Stillinger-Weber (force field) predicts that rhombohedral Cd6 S2 Se5 Zn1 (R3m) has a volume of 26 Å³/atom. DFT-r2SCAN gives monoclinic Ba4 Br4 I1 P1 (Cm) a volume of 42 Å³/atom. MACE-MPA-0 (machine-learned potential) gives NbPtCu4 (F-43m) (-0.8% biaxial strain in the (110) plane) a volume of 13 Å³/atom. PET-OMat-S (machine-learned potential) gives B20 RuGe (P213) (+2.25% biaxial strain in the (111) plane) a volume of 15 Å³/atom. OFR2 predicts that YAu2As2 (P-3m1) has a volume of 21 Å³/atom. DFT-r2SCAN gives scheelite-type barium tungstate (at 6 GPa) a volume of 16 Å³/atom. optB88-vdW gives rhombohedral Br6 Cs1 Li2 Sb1 (R-3) a volume of 35 Å³/atom. PET-OMat-S (machine-learned potential) predicts that Hf3TiPb2 (Fmm2) has a volume of 23 Å³/atom.